r2SCAN meta-GGA predicts that a dilute Ga solute in Pd3Si [Pnma] (remark: it replaces Si) has a solution energy referenced to the solute chemical potential at saturation of 0.09 eV and a volume change of 1.8 Å³ per solute atom.

r2SCAN meta-GGA predicts that a dilute Mn impurity in CaMg2Au [Cmcm, no. 63] (remark: it replaces Mg) has a solution energy referenced to the solute chemical potential at saturation of 0.60 eV, a volume change of -5.6 Å³ per solute atom and an impurity magnetic moment of 4.3 Bohr magnetons.

r2SCAN meta-GGA predicts that a dilute Ag impurity in rock-salt TaC [Fm-3m, no. 225] (remark: it replaces Ta) has a solution energy referenced to the solute chemical potential at saturation of 4.13 eV and a volume change of 3.7 Å³ per solute atom.

r2SCAN meta-GGA gives a dilute Cu impurity in FePd2 [I4/mmm, no. 139] (remark: it replaces Fe) a solution energy referenced to the solute chemical potential at saturation of 0.07 eV and a volume change of -0.1 Å³ per solute atom.

r2SCAN meta-GGA gives a dilute Sb impurity in YZnSn2 [P4/nmm, no. 129] (remark: it replaces Sn) a solution energy referenced to the solute chemical potential at saturation of 0.37 eV and a volume change of 1.0 Å³ per solute atom.

r2SCAN meta-GGA predicts that a dilute Sn solute in TaRhGe [Pnma] (remark: it replaces Ge) has a solution energy referenced to the solute chemical potential at saturation of 1.37 eV and a volume change of 7.6 Å³ per solute atom.

r2SCAN meta-GGA gives a dilute P solute in Y4C5 [Pbam] (remark: it replaces C) a solution energy referenced to the solute chemical potential at saturation of 0.89 eV and a volume change of 8.7 Å³ per solute atom.

r2SCAN meta-GGA predicts that a dilute Mn impurity in D024 ZrPd3 (remark: it replaces Zr) has a solution energy referenced to the solute chemical potential at saturation of -0.55 eV, a volume change of -4.4 Å³ per solute atom and an impurity magnetic moment of 4.4 Bohr magnetons.